Calculated properties

| Formula | Symmetry | System | experiment | Theory | Remark | Result |
|---|---|---|---|---|---|---|
| Hf3ZrIr4As4 | P-43m | - | - | r²SCAN | - | density 12.38 g cm⁻³; average nearest-neighbor distance 2.640 Å; a-axis length 6.104 Å; mean Zr–neighbor distance (4 nearest neighbors) 2.653 Å; mean Hf–neighbor distance (4 nearest neighbors) 2.640 Å |
| Ga₄PAs₂Sb | P4̄m2, no. 115 | - | - | r2SCAN+D3(BJ) | - | CBM effective mass 0.06 m_0 |
| iron disilicide | I4/mcm, no. 140 | - | FeSi2 (Cmce): formation enthalpy = -0.269 eV/atom (298 K) | PET-OMat-S (machine-learned potential) | not the ground state | ΔEf -0.25 eV per atom |
| Au₂Y₃ | Cmmm, no. 65 | - | - | GGA-PBEsol | - | electrical resistivity at 300 K 75.8 uOhm cm |
| Hg4S3Te | Cm | - | - | PET-OMat-S (machine-learned potential) | - | ΔEf -0.11 eV per atom |
| VLuN₂ | P6₃/mmc, no. 194 | at the lattice parameters of LuNbN₂ | - | GGA-PBEsol | - | lowest q = 0 optical phonon frequency ν_opt (minus sign if imaginary) 64.43 cm^-1 |
| Ga₂In₂P₃As | Cmm2, no. 35 | at the lattice parameters of In₂Ga₂P₃Sb | - | M06-SX | - | calculated minimum direct band gap 1.145 eV |
| ScHfMo4 | F-43m | - | - | SOGGA | - | calculated bandgap energy 0.00 eV |